Calculated properties

Calculations on R-3m GeSb2Te4(0001) on I41/a BaWO4(101) with r2SCAN+rVV10 yield a work of separation of 0.280 J/m², a shortest distance across of 3.27 Å and an interface dipole of 0.413 eV.
Calculations on a lutetium oxide (100) (Ia-3)/tin monoxide (001) (P4/nmm) stack with r2SCAN+rVV10 yield a work of separation of 0.681 J/m², a shortest distance across of 2.21 Å and an interface dipole of -0.560 eV.
Calculations on I4/mmm WSi2(001) on Imm2 SrSi6N8(100) with r2SCAN+rVV10 (remark: this method failed a lab check: work of separation) yield a work of separation of 2.37 J/m².
Calculations on a cobalt(111) (Fm-3m)/niobium gallium carbide (0001) (P63/mmc) stack with r2SCAN+rVV10 yield a work of separation of 5.13 J/m², a shortest distance across of 2.51 Å and a contact potential of 0.584 eV.